* rhombohedral Mo6PbSe8 (R-3, rhombohedral): r²SCAN ε2^inter(3 eV) 15, ε2^inter(5 eV) 12